TiHg, film with its surfaces parallel to the (101) planes, about 14 Å thick, with Ag for the outermost Hg | GGA-PBEsol (remark: doubtful) | computed energy gap: 0.00 eV
ScIr2In (P4/mmm), Ag substituting for Ir, 1 in 16 | r²SCAN | density of states N(E) averaged over approximately E_F ± 0.4 eV: 0.278 states/eV per atom
Li2NbVSe4 (No. 187), (11-20)-oriented surface, 3.4 Å film | PBEsol+SOC | maximum site-projected spin moment: 1.777 μB | magnitude of the largest atomic orbital magnetic moment: 0.014 μB
Ca3MgO4 (No. 123), neutral oxygen-site vacancy (next to 2 Ca and 4 Mg), 32-atom cell, from the pure elements | r²SCAN | formation enthalpy: 6.54 eV
RbICl (No. 2), sodium on the rubidium site, 1 in 10 | HSE06 | computed widest band gap in the vicinity of the Fermi level: 2.913 eV | computed gap between the highest occupied and lowest unoccupied levels: 2.913 eV
PdAg3 (Pmmn), neutral Pd-on-Ag antisite (site 2 of 2), 32-atom cell | r²SCAN+rVV10 | density of states N(E) averaged over approximately E_F ± 0.4 eV: 0.265 states/eV per atom
HgZn4STe4 (No. 8), neutral zinc-site vacancy (next to 4 Te), 30-atom cell | HSE06 | computed widest band gap in the vicinity of the Fermi level: 1.342 eV | computed gap between the highest occupied and lowest unoccupied levels: 0.000 eV
half-Heusler ZrPdGe (F-43m), (110) surface, 6.5 Å film | LDA | workfunction: 4.31 eV